Fe2Pb2OS2F2 (I4/mmm), under biaxial strain of -1% in the (001) plane by r2SCAN+rVV10 (remark: doubtful: the run may have ended in a false, metastable or unconverged electronic or spin state) → electronic DOS in a window of about ±0.2 eV centered on the Fermi energy 0.223 states/eV per atom, electron spin polarization in an energy window around E_F -99.41 %
CrB-type NbB, sheared by +1.5% between the [001] and [010] axes by r²SCAN → electronic DOS in a window of about ±0.2 eV centered on the Fermi energy 0.227 states/eV per atom, mean Fermi velocity ⟨v_F⟩ 6.184 10⁵ m/s, strain energy E_s 1.614 meV/atom, shearing stress (τ) 3.001 GPa
Ta2ZrSi2 (P4/mbm) by BEEF-vdW → electronic DOS in a window of about ±0.2 eV centered on the Fermi energy 0.247 states/eV per atom
AgPtHf (I4mm) by DFT-LDA → electronic DOS in a window of about ±0.2 eV centered on the Fermi energy 0.346 states/eV per atom, mean Fermi velocity ⟨v_F⟩ 5.661 10⁵ m/s
Rh4Ta3Hf (Cm) by optB86b-vdW → electronic DOS in a window of about ±0.2 eV centered on the Fermi energy 0.778 states/eV per atom
AgAuCaBa (F-43m) by MS0 → electronic DOS in a window of about ±0.2 eV centered on the Fermi energy 0.647 states/eV per atom, mean Fermi velocity ⟨v_F⟩ 5.435 10⁵ m/s
AlTaY (P4/nmm) by HSE → electronic DOS in a window of about ±0.2 eV centered on the Fermi energy 0.408 states/eV per atom
Hf4CN3 (Amm2) by HSE → electronic DOS in a window of about ±0.2 eV centered on the Fermi energy 0.534 states/eV per atom
BaSbAs (Amm2), under 3 GPa by HSE (remark: doubtful) → electronic DOS in a window of about ±0.2 eV centered on the Fermi energy 0.235 states/eV per atom
Ag2Pt6B (Fm-3m) by GGA-PBEsol (remark: doubtful) → electronic DOS in a window of about ±0.2 eV centered on the Fermi energy 0.845 states/eV per atom
CuPt2Ir (Pmmm) by vdW-DF-cx → electronic DOS in a window of about ±0.2 eV centered on the Fermi energy 1.116 states/eV per atom, mean Fermi velocity ⟨v_F⟩ 2.792 10⁵ m/s
Mn4Pd4Ge (I4/mmm), on the lattice of Ag4Pd4Ge by WC → electronic DOS in a window of about ±0.2 eV centered on the Fermi energy 0.669 states/eV per atom, electron spin polarization in an energy window around E_F -38.18 %, max. atomic spin moment m_s 3.871 μ_B
WTi2 (I4/mmm), under biaxial strain of +3% in the (001) plane by GGA-PBEsol → electronic DOS in a window of about ±0.2 eV centered on the Fermi energy 1.791 states/eV per atom, mean Fermi velocity ⟨v_F⟩ 2.486 10⁵ m/s, strain energy E_s 15.82 meV/atom, direction-averaged in-plane stress σ_ip (positive for tension) 4.474 GPa
PtAuMoTa (Pmmm) by r2SCAN+rVV10 → electronic DOS in a window of about ±0.2 eV centered on the Fermi energy 0.846 states/eV per atom, mean Fermi velocity ⟨v_F⟩ 3.632 10⁵ m/s
HfCoGe2 (P4/nmm), +1.5% biaxial strain in the (110) plane by GGA-PBEsol → electronic DOS in a window of about ±0.2 eV centered on the Fermi energy 0.532 states/eV per atom, strain energy E_s 6.491 meV/atom, direction-averaged in-plane stress σ_ip (positive for tension) 4.364 GPa
BaCaMg (I4mm) by PBEsol+SOC → electronic DOS in a window of about ±0.2 eV centered on the Fermi energy 1.082 states/eV per atom, mean Fermi velocity ⟨v_F⟩ 3.194 10⁵ m/s
GaRhV2 (P4/mmm) by r2SCAN+SOC → electronic DOS in a window of about ±0.2 eV centered on the Fermi energy 0.994 states/eV per atom
ZrHfSiP (R3m), lattice parameters set to HfZrAsP values by HSE → electronic DOS in a window of about ±0.2 eV centered on the Fermi energy 0.549 states/eV per atom, mean Fermi velocity ⟨v_F⟩ 3.673 10⁵ m/s
TiAs (P63/mmc), at 2.5 GPa by LAK → electronic DOS in a window of about ±0.2 eV centered on the Fermi energy 0.447 states/eV per atom
Al3AgTi2 (Cmmm), under biaxial strain of +1.5% in the (010) plane by TM → electronic DOS in a window of about ±0.2 eV centered on the Fermi energy 0.504 states/eV per atom, strain energy E_s 3.907 meV/atom, direction-averaged in-plane stress σ_ip (positive for tension) 2.952 GPa
Pb2AlDyMg (P3m1) by N12 → electronic DOS in a window of about ±0.2 eV centered on the Fermi energy 1.571 states/eV per atom, electron spin polarization in an energy window around E_F -79.80 %, max. atomic spin moment m_s 4.314 μ_B
Al4PtSi (R-3m) by GGA-PBEsol → electronic DOS in a window of about ±0.2 eV centered on the Fermi energy 0.306 states/eV per atom
InGeBi (Cm) by HSE → electronic DOS in a window of about ±0.2 eV centered on the Fermi energy 0.392 states/eV per atom, mean Fermi velocity ⟨v_F⟩ 11.82 10⁵ m/s
Au3Nb2Ta (P4/mmm) by r²SCAN → electronic DOS in a window of about ±0.2 eV centered on the Fermi energy 0.701 states/eV per atom, directionally averaged bare plasma frequency 6.662 eV, ħω_p,ab 7.367 eV, Drude ħω_p (c-axis component) 4.962 eV, directionally averaged resistivity–mean free path product 7.647 10⁻¹⁶ Ω m², in-plane ρ_0 × λ (⊥ c) 6.129 10⁻¹⁶ Ω m²